DFT (r2SCAN) run on Hg2SSe (space group P3m1), neutral S-on-Se antisite, 36-atom cell finished: mean outward shift of the defect site's first shell of neighbours = -0.086 Å, largest shift of a host atom = 0.118 Å
HSE03 run on AgBa2SbO6 (space group I4/m), (100) slab, 8.4 Å film finished: electron affinity = 5.14 eV
PET-OMAD-S (machine-learned potential) run on Zr4CO (space group P2/m), neutral vacancy on the Zr sublattice (next to 1 C and 2 O), 24-atom cell, from the pure elements finished: formation energy = 2.83 eV
HSE03+SOC run on SnCuPt4 (space group C2/m), (100) slab, 6.6 Å film finished: density of states within about 0.2 eV of the Fermi level = 0.503 states/eV per atom